diffusion of phosphorus atoms along the Σ9 coincidence-site-lattice symmetric tilt boundary (221)[1-10] in fcc rhodium / DFT (PBEsol) (remark: the same calculation in r2SCAN missed its lab check) / E_segr vs the solute in its ground-state site in bulk Rh (<0 = bound): -1.64 eV